First-principles data

scalar-relativistic PBE0 run on calcium–titanium neutral-atom pair in isolation, lowest electronic state found, relative to the separate atoms (remark: not checked against measurements) finished: interaction energy ΔE_int at 0.2 Å = 8462.7 eV, interaction energy ΔE_int at 0.25 Å = 5362.7 eV, interaction energy ΔE_int at 0.3 Å = 3522.7 eV, interaction energy ΔE_int at 0.35 Å = 2403.6 eV, interaction energy ΔE_int at 0.4 Å = 1683.4 eV, interaction energy ΔE_int at 0.45 Å = 1213.8 eV
scalar-relativistic LDA run on hydrogen–oxygen neutral-atom pair in isolation, lowest electronic state found, relative to the separate atoms (remark: not checked against measurements) finished: interaction energy ΔE_int at 0.6 Å = 4.219 eV, interaction energy ΔE_int at 0.7 Å = -1.509 eV, interaction energy ΔE_int at 0.8 Å = -4.136 eV